Calculations on a defect pair of the O interstitial and the H interstitial in 4H-SiC (space group P63mc) (spin magnetic moments of 1 and 0 μB in charge states 0 and -1, respectively, metastable in charge state -1) with r2SCAN (remark: one charge is never the lowest (negative U); one charge would lose its carrier to a band; such barriers missed their lab check, and real ones can be far lower) yield a classical capture barrier from the configuration-coordinate curves (electron capture at charge 0) of 0.22 eV. Calculations on a N self-interstitial in w-AlN (total magnetization (μB): 1 for q = -2, 0 for q = -3) with HSE06 (remark: one charge is never the lowest (negative U); such barriers missed their lab check, and real ones can be far lower) yield a classical capture barrier from the configuration-coordinate curves (electron capture at charge -2) of 0.02 eV, a Marcus capture barrier (electron capture at charge -2) of 0.00 eV and a Marcus capture barrier (hole capture at charge -3) of 1.08 eV. Calculations on N incorporated on the O sublattice in A-type La2O3 (spin magnetic moments of 0 and 1 μB in charge states +7 and +6, respectively, metastable in charge state +6) with DD-r2SCAN (remark: it has rearranged away from the named sites; one charge is never the lowest (negative U); an unsure charge correction; from an extrapolated curve; such barriers missed their lab check, and real ones can be far lower) yield a classical capture barrier from the configuration-coordinate curves (electron capture at charge +7) of 0.14 eV. With HISS, we obtain for C on O's site in monoclinic ZrO2 (space group P21/c) (on the O site with 4 Zr neighbours at a mean 2.21 Å, net spin 1 μB at charge +1 and 0 μB at charge 0, in a metastable form at charge +1) (remark: one charge is never the lowest (negative U); such barriers missed their lab check, and real ones can be far lower) a classical capture barrier from the configuration-coordinate curves (electron capture at charge +1) of 0.46 eV and a Marcus capture barrier (electron capture at charge +1) of 0.37 eV. With HSE06, we obtain for a defect pair of an O vacancy defect and Ca incorporated on the Ga sublattice in monoclinic Ga2O3 (mean bond lengths 1.91 Å to the 3 Ga neighbours of the O site and 2.00 Å to the 6 O neighbours of the Ga site, net magnetization 1 μB at charge +2 and 0 μB at charge +1, metastable configuration of charge +2) (remark: such barriers missed their lab check, and real ones can be far lower) a classical capture barrier from the configuration-coordinate curves (electron capture at charge +2) of 1.26 eV. Calculations on C incorporated on the O sublattice in corundum (Al2O3) (spin magnetic moments of 1 and 0 μB in charge states +5 and +4, respectively, metastable in charge state +4) with DD-r2SCAN (remark: it has rearranged away from the named sites; one charge is never the lowest (negative U); the same atoms are lower as another defect; an unsure charge correction; such barriers missed their lab check, and real ones can be far lower) yield a classical capture barrier from the configuration-coordinate curves (hole capture at charge +4) of 0.04 eV and a Marcus capture barrier (hole capture at charge +4) of 0.04 eV. With DD-r2SCAN, we obtain for C on O's site next to a vacancy of O in α-quartz SiO2 (space group P3221) (net spin 0 μB at charge +2 and 1 μB at charge +1) (remark: an unsure charge correction; such barriers missed their lab check, and real ones can be far lower) a classical capture barrier from the configuration-coordinate curves (hole capture at charge +1) of 0.43 eV and a Marcus capture barrier (hole capture at charge +1) of 0.28 eV. Calculations on N incorporated on the O sublattice in anatase TiO2 (spin magnetic moments of 2 and 1 μB in charge states +3 and +2, respectively, metastable in charge state +3) with HISS (remark: one charge is never the lowest (negative U); a lower electronic state was found; one vibration describes it poorly; such barriers missed their lab check, and real ones can be far lower) yield a classical capture barrier from the configuration-coordinate curves (electron capture at charge +3) of 0.22 eV and a Marcus capture barrier (electron capture at charge +3) of 0.08 eV. Calculations on a defect pair of an O vacancy defect and W incorporated on the Hf sublattice in monoclinic HfO2 (3-fold Hf-coordinated O site, mean distance 2.08 Å, total magnetic moment 1 μB for q = +3 and 2 μB for q = +2) with HISS (remark: the spin is unsure; the pair isn't bound at some charges; the host also self-traps holes; such barriers missed their lab check, and real ones can be far lower) yield a classical capture barrier from the configuration-coordinate curves (hole capture at charge +2) of 1.08 eV and a Marcus capture barrier (hole capture at charge +2) of 1.01 eV. Calculations on Cd on Ge's site in rutile GeO2 (space group P42/mnm) (net spin 2 μB at charge 0 and 1 μB at charge -1) with r2SCAN (remark: from an extrapolated curve; such barriers missed their lab check, and real ones can be far lower) yield a classical capture barrier from the configuration-coordinate curves (electron capture at charge 0) of 1.15 eV, a Marcus capture barrier (electron capture at charge 0) of 1.37 eV, a classical capture barrier from the configuration-coordinate curves (hole capture at charge -1) of 0.06 eV and a Marcus capture barrier (hole capture at charge -1) of 0.07 eV. With DD-r2SCAN, we obtain for B incorporated on the Mg sublattice in rock salt MgO (total magnetization (μB): 0 for q = +1, 1 for q = 0) (remark: from an extrapolated curve; such barriers missed their lab check, and real ones can be far lower) a classical capture barrier from the configuration-coordinate curves (electron capture at charge +1) of 0.01 eV and a Marcus capture barrier (electron capture at charge +1) of 0.01 eV. Calculations on Os incorporated on the In sublattice in bixbyite In2O3 (space group Ia-3) (In site type: 6 × O at mean 2.19 Å, spin polarization 2 μB at q = +3 and 3 μB at q = +2, metastable minimum used for q = +2) with HISS (remark: from an extrapolated curve; such barriers missed their lab check, and real ones can be far lower) yield a classical capture barrier from the configuration-coordinate curves (electron capture at charge +3) of 0.21 eV.